First-principles data

Calculations on Au1 Mg6 Pt5 (P2/m) with hybrid DFT (HSE06) yield a density of states within about 0.4 eV of the Fermi level of 0.195 states/eV per atom.

Calculations on Mg4 Ni1 O8 Zn3 (P3m1) with DFT (r2SCAN) (remark: doubtful: the run may have ended in a false, metastable or unconverged electronic or spin state) yield a density of states within about 0.4 eV of the Fermi level of 0.165 states/eV per atom and a spin polarisation near the Fermi level of -99.55 %.

Calculations on C4 Mo1 Si2 Ta1 (P3m1) with rev-vdW-DF2 yield a density of states within about 0.4 eV of the Fermi level of 0.389 states/eV per atom.

Calculations on a neutral fluorine interstitial defect in Mo3 Te8 Ti1 (Pmm2) (supercell size: 24 atoms) with DFT (r2SCAN) yield a density of states within about 0.4 eV of the Fermi level of 0.310 states/eV per atom.

Calculations on K2 Nb1 O6 Ru1 (Fm3̄m) with r2SCAN+SOC yield a density of states within about 0.4 eV of the Fermi level of 0.480 states/eV per atom.

Calculations on a neutral Ge vacancy (site 3 of 4) in Pt4Ni4Ge5Si3 (Cm) (32-atom cell) with HISS yield a density of states within about 0.4 eV of the Fermi level of 0.217 states/eV per atom.

Calculations on a neutral Pt vacancy in La8RuIrPt2 (P2/m) (24-atom cell) with DFT-PBEsol yield a density of states within about 0.4 eV of the Fermi level of 1.154 states/eV per atom.

With WC, we obtain for a neutral vacancy on the calcium sublattice (6-fold site) in Ca3 Zn1 (Cmcm) (supercell size: 24 atoms) a density of states within about 0.4 eV of the Fermi level of 1.011 states/eV per atom.

Calculations on GeCr2VSe6 (R3) with DFT-PBEsol yield a density of states within about 0.4 eV of the Fermi level of 0.460 states/eV per atom, a spin polarisation near the Fermi level of 68.59 % and a largest spin moment on one atom of 2.801 μB.

With hybrid DFT (HSE06), we obtain for neutral antisite hafnium on the gallium sublattice in C1 Ga6 Hf10 (P3̄1m) (supercell size: 34 atoms) a density of states within about 0.4 eV of the Fermi level of 0.540 states/eV per atom.

Calculations on neutral antisite platinum on the hafnium sublattice in Bi1 Hf2 Pt9 (P4/mmm) (supercell size: 24 atoms) with hybrid DFT (HSE06) yield a density of states within about 0.4 eV of the Fermi level of 0.405 states/eV per atom.

With DFT (r2SCAN), we obtain for B1 Co2 Si1 Zr1 (I4mm) a density of states within about 0.4 eV of the Fermi level of 0.458 states/eV per atom.

Calculations on Ca2 Pd1 Pt3 Si4 (C222) with HSE12s yield a density of states within about 0.4 eV of the Fermi level of 0.335 states/eV per atom.

Calculations on an indium dopant on a platinum site in L11 PtCu (substituted fraction x = 1/16) with DFT (r2SCAN) yield a density of states within about 0.4 eV of the Fermi level of 0.464 states/eV per atom.

Calculations on a lead dopant on an aluminum site (next to 7 Al, 6 Fe and 1 La) in Al7 Fe5 La1 (C2) (substituted fraction x = 1/14) with hybrid DFT (HSE06) yield a density of states within about 0.4 eV of the Fermi level of 0.288 states/eV per atom, a spin polarisation near the Fermi level of -23.53 %, a net spin moment of the cell of 25.03 μB and a largest spin moment on one atom of 2.936 μB.

With DFT (r2SCAN), we obtain for Ir substituting for Pt (site 2 of 4) in Sc2NbPt9 (P4/mmm) (1 in 18) a density of states within about 0.4 eV of the Fermi level of 0.425 states/eV per atom.

With DFT (LDA), we obtain for A15 Cr₃Si a density of states within about 0.4 eV of the Fermi level of 0.698 states/eV per atom.

Calculations on a neutral vacancy on the tungsten sublattice in ordered W₀.₅Mo₁.₅N (P4̄m2) (supercell size: 24 atoms) with r2SCAN+SOC yield a density of states within about 0.4 eV of the Fermi level of 0.533 states/eV per atom.

With DFT (r2SCAN), we obtain for a germanium dopant on a silicon site in Al6 Co1 Si2 (P6̄2m) (16.7% Ge substitution) a density of states within about 0.4 eV of the Fermi level of 0.234 states/eV per atom.

With vdW-DF2, we obtain for Mg6 Sn3 Sr2 (P6̄2m) a density of states within about 0.4 eV of the Fermi level of 0.326 states/eV per atom.

With DFT-PBEsol, we obtain for Ca2 Co1 N2 Ni1 (Pmmm) (remark: doubtful: the cells may be in different spin or electronic states, so their differences needn't come from the stated change) a density of states within about 0.4 eV of the Fermi level of 0.601 states/eV per atom.

With hybrid DFT (HSE06), we obtain for TaIr2Ga (P4/mmm) a density of states within about 0.4 eV of the Fermi level of 0.334 states/eV per atom.

Calculations on a tantalum dopant on a niobium site (site 1 of 2) in C5 Hf2 Nb3 (C2/m) (substituted fraction x = 1/9) with r2SCAN+SOC yield a density of states within about 0.4 eV of the Fermi level of 0.277 states/eV per atom.

Calculations on Cu2 Pd1 Si1 Te4 (I4̄2m) with hybrid DFT (HSE06) yield a density of states within about 0.4 eV of the Fermi level of 0.409 states/eV per atom.

With DFT (LDA), we obtain for a neutral vacancy on the tellurium sublattice (6-fold site) in Bi1 Ge1 Te3 (P1̄) (supercell size: 30 atoms) a density of states within about 0.4 eV of the Fermi level of 0.493 states/eV per atom.

Calculations on Mg substituting for Ag in a sheet of Ag2TcBr6 (1 in 8) with r2SCAN+D3(BJ) yield a density of states within about 0.4 eV of the Fermi level of 0.822 states/eV per atom.

With BEEF-vdW, we obtain for a tantalum dopant on a hafnium site in Cr4 Hf1 Mo1 (F4̄3m) (substituted fraction x = 1/4) a density of states within about 0.4 eV of the Fermi level of 1.195 states/eV per atom.

Calculations on Hf substituting for Mo (site 1 of 5) in TaWMo5 (I4mm) (1 in 25) with DFT (r2SCAN) yield a density of states within about 0.4 eV of the Fermi level of 0.477 states/eV per atom.

Calculations on a neutral vacancy on the barium sublattice in Ba1 Sr2 Zn1 (C2/m) (supercell size: 32 atoms) with hybrid DFT (HSE06) yield a density of states within about 0.4 eV of the Fermi level of 0.892 states/eV per atom.

With r2SCAN+SOC, we obtain for Mg5Rh6Bi (Cmmm) a density of states within about 0.4 eV of the Fermi level of 0.359 states/eV per atom.

Calculations on Ir3CuAl3 (Cm) with DFT-PBEsol yield a density of states within about 0.4 eV of the Fermi level of 0.568 states/eV per atom.

With SOGGA11, we obtain for a lead dopant on a bismuth site in Ba5 Bi3 (P6₃/mcm) (substituted fraction x = 1/12) a density of states within about 0.4 eV of the Fermi level of 0.462 states/eV per atom.